{"compound": "SrRhCuGe2", "space_group": "I-4m2", "method": "DFT (r2SCAN)", "absorption of a small sphere in water (400 to 700 nm) [μm²/μm³]": 22, "absorption of a small sphere in water (700 to 1350 nm) [μm²/μm³]": 9.0}
{"compound": "MnCuSb2", "space_group": "Amm2", "method": "DFT (r2SCAN)", "absorption of a small sphere in water (400 to 700 nm) [μm²/μm³]": 14, "absorption of a small sphere in water (700 to 1350 nm) [μm²/μm³]": 4.0}
{"compound": "Ag3F4", "space_group": "I4/mmm", "method": "DFT (r2SCAN)", "absorption of a small sphere in water (400 to 700 nm) [μm²/μm³]": 2.0, "absorption of a small sphere in water (700 to 1350 nm) [μm²/μm³]": 34}
{"compound": "Sr3IrCu", "space_group": "Pmmn", "method": "DFT (r2SCAN)", "absorption of a small sphere in water (400 to 700 nm) [μm²/μm³]": 21, "absorption of a small sphere in water (700 to 1350 nm) [μm²/μm³]": 8.8}
{"compound": "Cu3V4O12", "space_group": "Im-3", "method": "r2SCAN+U", "absorption of a small sphere in water (400 to 700 nm) [μm²/μm³]": 13, "absorption of a small sphere in water (700 to 1350 nm) [μm²/μm³]": 6.4}
{"compound": "La2Au2Sn", "space_group": "Immm", "method": "DFT (r2SCAN)", "absorption of a small sphere in water (400 to 700 nm) [μm²/μm³]": 21, "absorption of a small sphere in water (700 to 1350 nm) [μm²/μm³]": 5.9}
{"compound": "SrLa5Se6", "space_group": "C2/m", "method": "r2SCAN+rVV10", "absorption of a small sphere in water (400 to 700 nm) [μm²/μm³]": 26, "absorption of a small sphere in water (700 to 1350 nm) [μm²/μm³]": 27}
{"compound": "Y3Rh2AuZn3", "space_group": "P-62m", "method": "DFT (r2SCAN)", "absorption of a small sphere in water (400 to 700 nm) [μm²/μm³]": 17, "absorption of a small sphere in water (700 to 1350 nm) [μm²/μm³]": 4.8}